free pair of neutral nickel and lanthanum atoms, lowest electronic state found, relative to the separate atoms by scalar-relativistic CCSD(T) (remark: not checked against measurements) -> interaction energy at a separation of 1 Å 142.6 eV, interaction energy at a separation of 1.3 Å 30.42 eV, interaction energy at a separation of 1.4 Å 17.43 eV, interaction energy at a separation of 1.5 Å 9.279 eV, interaction energy at a separation of 1.6 Å 4.230 eV, interaction energy at a separation of 1.8 Å -0.625 eV
InGaZnO₄ (amorphous, low density, 5.53 g/cm³), In atom (bonded to 5 O; 3.89 Å from the defect) at an O vacancy (charge 0; the missing O was bonded to 1 In, 1 Ga and 1 Zn; nearest metals Ga at 1.5 Å, Zn at 1.7 Å, In at 2.1 Å, Ga at 2.8 Å and Ga at 3.3 Å) by LAK on r²SCAN geometries (remark: such values missed their lab check, which had only other elements; a learned potential made the glass) -> ¹¹⁵In C_Q 214 MHz
gaseous SiH3(NsBu2), name: (di-sec-butylamino)silane (DSBAS) by ωB97M-V without VV10//ωB97X-D3(BJ) -> μ 1.33 D
wurtzite Al0.67Sc0.33N with Ga on 8.33% of the cation sites, (0001) film at +1% biaxial strain, one quasi-random Al28Sc16Ga4N48 cell, uniform polarization reversal through the layered hexagonal structure by r²SCAN+rVV10 -> half the switched polarization along c 104.4 μC/cm2, mean anion shift relative to the cation sublattice 0.994 Å, mean effective charge of an anion over its switching displacement -3.06 e
a-Al₂O₃ (7.2 OH/nm²), reaction O-H* + MoO2Br2 → O-MoO2Br* + HBr, 1.11 nm² cell, gas at 10 Pa by transition-state theory on optB88-vdW//r²SCAN+rVV10 (remark: r2SCAN+rVV10 missed its lab check on sticking probabilities; includes a surface proton's move; one patch of a glass that a learned potential made; other bonds change too; the slab has a lower form) -> E_a(from adsorbed state, 250 °C) in the Arrhenius rate law 0.55 eV, log10 of the rate constant from the adsorbed state in s⁻¹ at 250 °C 8.0
RhAl (Pm-3m, #221), Al_Rh-V_Rh pair by RPBE (remark: not checked against measurements) -> binding energy of the complex (energy cost of separating the pair) for Rh vacancy and Al on Rh's site 0.14 eV
Si(100)-(2×1) with two H atoms per dimer, one at each end, surface Si atom (bonded to 3 Si, and to Hf of the adsorbate; 0.1 Å above the adsorbate-free surface's top heavy atom) beside the adsorbed product of the step Si-H* + HfI4 → Si-HfI3* + HI, coverage 0.85 per nm² by PBEsol ΔSCF on r²SCAN+rVV10 geometries (remark: its lab check passed, but had no case like this; the product may have lower forms) -> Si 2p3/2 core-level binding energy (CLBE, from the surface's pre-adsorption vacuum level, aligned to one measured peak) 103.78 eV, Si 2p3/2 BE shift from the substrate signal -0.21 eV
gaseous WCl5(OiPr)⁺, doublet, cation of: pentachloro(isopropoxo)tungsten by ωB97X-D3(BJ) (remark: the ion is at best metastable) -> charge on the W atom from Hirshfeld population analysis (HPA) 0.65 e, least positive Hirshfeld charge at a single Cl center -0.03 e, most positive Hirshfeld charge on a single Cl atom 0.07 e, net Hirshfeld charge on the OiPr ligand 0.26 e, Hirshfeld spin density on W 0.01, minimum Hirshfeld atomic spin population ρ_s(Cl) 0.00
SiH₂SiH₂ on Ni/Si-terminated NiSi(111) by r²SCAN+rVV10//rev-vdW-DF2 (remark: the same calculation in rev-vdW-DF2 missed its lab check) -> formation energy with SiH₄(g) and H₂(g) as reference states -1.55 eV
free pair of neutral cadmium and platinum atoms, lowest electronic state found, relative to the separate atoms by scalar-relativistic Hartree-Fock (remark: not checked against measurements; lacks spin-orbit coupling, which matters here) -> interaction energy at a separation of 1.1 Å 192.9 eV, interaction energy at a separation of 1.2 Å 127.0 eV, interaction energy at a separation of 1.3 Å 83.85 eV, interaction energy at a separation of 1.4 Å 55.64 eV, interaction energy at a separation of 1.5 Å 36.80 eV, interaction energy at a separation of 1.6 Å 24.21 eV
gaseous C2F, name: fluoroethynyl radical by ωB97X-D3(BJ) -> carbon–carbon distance 1.281 Å, bond length r(C-F) 1.265 Å, C-C-F angle 172 degrees
amorphous indium zinc oxide with an atomic In:Zn ratio of 1:3, In atom (bonded to 5 O; 3.83 Å from the defect) at interstitial H (charge -1; as H on metal; nearest metals Zn at 1.8 Å, Zn at 1.9 Å, In at 2.1 Å, Zn at 2.9 Å and Zn at 3.0 Å) by LAK on r²SCAN geometries (remark: such values missed their lab check, which had only other elements; a learned potential made the glass; usually not the lowest form at this charge) -> ¹¹⁵In C_Q 67 MHz
interstitial Zn atom in amorphous hydrogenated silicon nitride, a-SiN:H, containing 20 at.% H, charge 0, mean over cells' lowest sites by r²SCAN+rVV10 on r²SCAN geometries (remark: not checked against measurements; the glass is a bond-switching model; the guest binds to a flaw of the glass in some cells) -> solution energy with respect to elemental bulk Zn 0.74 eV, solution energy relative to an isolated Zn atom -0.94 eV
wurtzite AlN with 4.17% In on the cation sublattice, stress-free, one quasi-random Al46In2N48 cell, single domain by HSE06 (remark: the same calculation in r2SCAN+rVV10 missed its lab check) -> d33 5.2 pm/V, d31 -2.2 pm/V, d15 -2.8 pm/V, effective d33,f of a film clamped by its substrate, along c 3.95 pm/V
Σ21 (541)[-111] symmetric tilt grain boundary in bcc W by PBEsol + Landauer transport (remark: the same calculation in r2SCAN missed its lab check) -> specific resistance 1.19 fΩ m², mean electron reflection probability 51.7 %, area-normalized Landauer conductance 0.4353 ×10¹⁵ S/m²
amorphous Al2O3 on amorphous InGaZn4O7, Al atom (bonded to 4 O at 1.81 to 2.05 Å and 1 N at 1.90 Å; bonded to the added N; 2.1 Å into the amorphous Al2O3 from the interface) at an O vacancy with added NH (charge 0; at the interface) in a stack by HSE06 ΔSCF (remark: atoms' shifts narrowly missed their lab check; one small model of the interface; includes a wider rearrangement of the stack; atoms move off their sites; the frozen core made Al's shifts 12% off in test molecules) -> ΔE_B(Al 2p) relative to the same atom in the defect-free system -0.43 eV